Task: estimate the DFT-HSE06 result for In2 O4 Yb1 (space group C2/m, No. 12) (+4.5% shear, axes [0001] and [1-100]) (remark: 4f levels left out).
Answer: calculated smallest direct gap 1.937 eV

Q: What does mBEEF give for Bi1 I6 In1 Na2 (space group R3, No. 146) (+0.5% biaxial strain parallel to (0001))?
A: The calculated smallest direct gap is 1.954 eV.

Q: What does HSE06+D3(BJ) give for WS3 (space group Pbcn) (at 1.5 GPa)?
A: The calculated smallest direct gap is 1.303 eV.

Task: estimate the B3LYP result for Hg1 Se3 Te3 Zn5 (space group P3m1, No. 156) (+4.5% shear, axes [11-20] and [1-100]).
Answer: calculated smallest direct gap 1.326 eV